Simulation summary

With r2SCAN+U, we obtain for NbCo<sub>2</sub>Bi<sub>3</sub>O<sub>9</sub> (P2<sub>1</sub>/c) an energy gain of the FM state over the most stable alternative spin configuration of -29 meV per magnetic atom.

Calculations on Cu2ZnNiO4 (P4122) with r2SCAN+U yield an energy gain of the FM state over the most stable alternative spin configuration of -79 meV per magnetic atom.